Computed values

1. cadmium germanium phosphide chalcopyrite, Mn(Ge), optimal growth conditions for forming the defect: r2SCAN with HSE06 band edges formation energy with Fermi level at valence band top (charge +1) 1.05 eV, formation energy with Fermi level at valence band top (charge 0) 1.29 eV
2. FeCoAl2 intermetallic [P4/mmm]: r2SCAN+SOC orbital moments (spins along c, Fe) 0.054 μB, orbital moments (spins along c, Co) 0.036 μB, orbital moments (spins along a, Fe) 0.051 μB, orbital moments (spins along a, Co) 0.036 μB
3. ammoniated mercury [Pmma]: r2SCAN+rVV10 field gradient Vzz (Hg) -72.4 ×10²¹ V/m², field gradient's asymmetry (Hg) 0.02, quadrupole coupling size (Hg) 678 MHz, highest NQR line (Hg) 339 MHz, field gradient's asymmetry (N) 0.90
4. AgRuTeO6 [P-31c]: r2SCAN+SOC orbital moments (spins along [−0.06 0 1], Ag) 0.004 μB, orbital moments (spins along [−0.06 0 1], Ru) -0.010 μB, orbital moments (spins along [−0.06 0 1], O) 0.003 μB, orbital moments (spins along [120], Ru) 0.008 μB
5. Y4MgIr [F-43m]: r2SCAN meta-GGA quadrupole coupling size (Ir) 574 MHz, highest NQR line (Ir) 287 MHz
6. Li2ZnSnSe4 (lithium zinc tin selenide) [Pc]: r2SCAN+SOC undoped conductivity over relaxation time (best conducting, 900 K) 2.9e-05 ×10¹⁸ per Ω m s, undoped conductivity over relaxation time (second, 900 K) 2.3e-05 ×10¹⁸ per Ω m s, undoped conductivity over relaxation time (third, 900 K) 1.6e-05 ×10¹⁸ per Ω m s
7. Pb(111)/Li2CO3(001): r2SCAN+rVV10 spacing 3.12 Å
8. Mg2RhIrO8 [Cmmm]: r2SCAN meta-GGA Curie temperature 18 K, mean field temperature 22 K, Curie Weiss temperature 22 K, magnon bandwidth 12 meV, spin wave stiffness 45 meV Å², exchange stiffness 0.28 pJ/m
9. Sr3Rh2O9 (strontium rhodium oxide) [R-3c]: r2SCAN meta-GGA Neel temperature 118 K, mean field temperature 312 K, Curie Weiss temperature -312 K, magnon bandwidth 50 meV, fastest magnon speed 23 km/s, slowest magnon speed 14 km/s
10. Y3GeN [Cmcm]: r2SCAN meta-GGA formation energy -1.20 eV per atom
11. ThCo2Si2 (thorium cobalt silicide) [I4/mmm]: r2SCAN+SOC magnetic anisotropy constant -3.35 MJ/m³, magnetic anisotropy energy -0.82 meV per magnetic atom
12. CuIn2PS2 [I-4m2], P on S's site: HSE06 hybrid DFT (remark: further charges may be stable) transition level above valence band (0/-1) 0.61 eV, transition level below conduction band (0/-1) 0.36 eV
13. ZrVS4 (zirconium vanadium sulfide) [C2/m]: r2SCAN+rVV10 elastic constant (C46) -10.7 GPa
14. Ba2ScGaSe5 (barium scandium gallium selenide) [Cmc21]: r2SCAN+rVV10 rms displacement along one axis at 298 K (Ba) 0.107 Å, rms displacement along one axis at 298 K (Sc) 0.099 Å, rms displacement along one axis at 298 K (Ga) 0.106 Å, rms displacement along one axis at 298 K (Se) 0.103 Å
15. CuIn3P2Te2 [P-4m2]: HSE06+SOC undoped carriers of each sign (300 K) 4.2e+12 per cm³
16. Na2SbBr5 [C2]: r2SCAN+rVV10 shifted to the HSE06 gap direct absorption at 589 nm 15 per μm